Simulation summary

crystal, case, theory, shortest Ir-F distance (center to ligand) [Å], longest Ir-F distance (center to ligand) [Å], smallest F-Ir-F angle [degrees], largest F-Ir-F angle [degrees]
gaseous IrF3, name: iridium trifluoride, ωB97X-D3(BJ), 1.839, 1.852, 98, 164